monolayer PtSe2 on a polar monolayer of CuBiP2S6, √3×√3 on 1×1 cells, rotated by 30°, the polar layer strained to fit, the polar layer's dipole towards PtSe2, which lies on its side with the Cu by optB86b-vdW (remark: not checked against measurements) -> EC of PtSe2 relative to E_vac on the polar-layer side of the stack -4.786 eV